Computed values

Si(110) surface with each topmost Si atom capped by one hydrogen atom, reaction B2H6 → B2H5* + H* (opening one of the surface's Si-Si bonds), 1.25 nm² of surface per supercell by r2SCAN+rVV10 (remark: this method missed its lab check on barriers) → activation barrier (from the adsorbed state) 2.86 eV, transition-state energy (relative to the separated reactants) 2.68 eV
amorphous In-Ga-Zn oxide (In:Ga:Zn = 4:1:1), O atom (bonded to 3 In; 3.45 Å from the defect) at an O vacancy holding one H (charge +1; as H on metal; the missing O was bonded to 3 In and 1 Ga; nearest metals In at 2.2 Å, In at 2.3 Å, Zn at 2.8 Å, In at 2.8 Å and Ga at 3.3 Å) by HSE06 on r2SCAN geometries (remark: such values missed their lab check; a learned potential made the glass) → quadrupole coupling C_Q of ¹⁷O 3.72 MHz
elementary step *AlH → *Al + *H on Mo(110) by RPBE//rev-vdW-DF2 → activation barrier from the adsorbed reactant 0.13 eV
polar orthorhombic hafnia (Pca2$_1$, #29), Zr-on-Hf substitution, energetically preferred configuration in each charge state by HSE06 hybrid DFT (remark: not checked against measurements) → transition level above valence band (0/-1) 5.67 eV, pressure coefficient of the transition level's height above the valence band (0/-1) 18 meV/GPa, pressure coefficient of the transition level's depth below the conduction band (0/-1) -9 meV/GPa
fcc Cu(111) / D022 Al3Nb(112) junction, stacking from bottom to top, 15:3 coincidence cell, strain ≤ 2.1%, close-packed rows rotated by 11° from one crystal to the next by RPBE (remark: the same calculation in r2SCAN missed its lab check; an idealized interface) → work of adhesion (between the lower Cu and the upper Al3Nb) 2.24 J/m²
4H-SiC (P63mc), interstitial B, 4H polytype, charge 0, spin 1/2, about Cs symmetry, nucleus: Si with 3 C at 1.86 to 1.87 Å and 1 B at 1.87 Å, 2.88 Å from the atom with the most spin by HSE06 hybrid DFT (remark: this charge is never the stable one; the isotropic part lacks core polarization) → principal ²⁹Si hyperfine value (smallest in size) -117 MHz, principal ²⁹Si hyperfine value (middle in size) -117 MHz, principal ²⁹Si hyperfine value (largest in size) -157 MHz
bare (100) face of TiN, reaction [C2H5O]* + MoOCl4 → Cl* + [C2H5O]MoOCl3 at a full inhibitor layer of ethanol (bound by EtOH → C2H5O* + ½ H2; 6.7 per nm²), less one molecule per cell,, surface cell area 1.78 nm², p = 10 Pa by transition-state theory on rev-vdW-DF2//r2SCAN+rVV10 (remark: not checked against measurements; no saddle was found; the adsorbed product is only the whole precursor, with a bridging ligand; the products lie above the transition state; with estimated vibrations) → log10 of the net rate per site in s⁻¹, ignoring competing reactions (250 °C) 3.3, log10 of the net rate per site in s⁻¹, ignoring competing reactions (400 °C) 4.1, log10 of the net rate per site in s⁻¹, ignoring competing reactions (550 °C) 4.1
bare Cu(110), recoil ejection of Cu from the surface, kick along the outward normal to the Cu atom, which has 7 Cu-Cu bonds to the surface and is outermost, 0.72 nm² cell at 0 K by r2SCAN molecular dynamics (remark: this method missed its lab check on differences between elements' cohesive energies; from the kinematics of one elastic head-on hit from behind, so not a sputtering threshold) → minimum He ion energy to give the threshold recoil 20.5 eV, minimum Ne ion energy to give the threshold recoil 6.24 eV, minimum Ar ion energy to give the threshold recoil 4.81 eV, minimum Kr ion energy to give the threshold recoil 4.65 eV, minimum Xe ion energy to give the threshold recoil 5.19 eV, minimum electron energy to give the threshold recoil 118 keV
H-covered RuAl(110) at a coverage of 16.0 H atoms/nm², starting from the clean surface, periodic surface cell, 1.00 nm² in area by r2SCAN+rVV10 (remark: from a provisional projection; r2SCAN+rVV10's magnetism here may be an artefact) → mean ICOHP of the intact back bonds to Ru before the modification (surface Al bonded to 1 H of the added atoms) -1.89 eV, mean ICOHP of the intact back bonds to Ru after the modification (surface Al bonded to 1 H of the added atoms) -1.71 eV
Si dangling bond bonded to two C atoms and one N atom near the interface between nitrided SiO2 and 4H-SiC(11-20), 0.7 Å into the 4H-SiC from interface 2, Fermi level at the VBM of 4H-SiC, against H2 molecules by HSE06 hybrid DFT (remark: one site in one model; not checked against measurements) → formation energy from the H-passivated site (charge +1) 0.24 eV, formation energy from the H-passivated site (charge 0) 1.64 eV, formation energy from the H-passivated site (charge -1) 4.41 eV
ZnO (P63mc), Be on Zn's site at the I2 stacking fault on (0001), charge 0 by HSE06 on r2SCAN geometries (remark: not checked against measurements) → segregation energy (on the site nearest the fault plane, negative if bound) 0.036 eV, segregation energy (on the lowest site near the fault, negative if bound) 0.000 eV
bare (010) surface of NiSi (space group Pnma, b < a and b < c), C atom (bonded to O and S, and to Si of the surface) of intact adsorbed COS, surface coverage 0.89 nm⁻² by r2SCAN on r2SCAN+rVV10 geometries (remark: the thin slab distorts; the surface is metastable, as it has a lower form) → Bader charge of C (ground state) 0.00 e, Bader charge of C (with the core hole, counting its charge) -0.75 e, adsorbate's gain of Bader electrons with the core hole (which overstates the charge transfer) 1.10
CN adsorbed on Ru(0001) by r2SCAN+rVV10//rev-vdW-DF2 (remark: the same calculation in rev-vdW-DF2 missed its lab check) → formation energy (against CH4(g), NH3(g) and H2(g)) 1.82 eV
gas-phase reaction BiEt3 + NH3 → BiEt2(NH2) + C2H6 by CCSD(T)//PBE0-D3(BJ) (remark: not checked against measurements) → reaction enthalpy at 298 K -6.4 kJ/mol
reaction hfac* + HI* → Hhfac* + I* on Rh(111), Hhfac: hexafluoroacetylacetone (enol), hfac: hexafluoroacetylacetonate by rev-vdW-DF2 → I-H distance in the transition state (breaking bond) 1.69 Å, O-H distance in the transition state (forming bond) 2.12 Å, magnitude of the transition state's imaginary frequency (rigid slab) 34 cm-1, net Bader charge on the adsorbate in the transition state -0.87 e, zero-point correction to the forward barrier 0.00 eV
polar orthorhombic (Pca21) HfO2 with Fe on 12.5% of the cation sites and compensating vacancies on 3.12% of the O sites, stress-free, one quasi-random Hf28Fe4O62 cell, uniform polarization reversal with oxygen crossing the cation planes, through Pbcm by r2SCAN meta-GGA (remark: not checked against measurements; includes an atom's hop to another site) → switching barrier 152.2 meV per formula unit, energy of the reversed state relative to the start, with the dopants left in place 20.7 meV per formula unit, spontaneous polarization (half the charge switched along c) 74.0 μC/cm²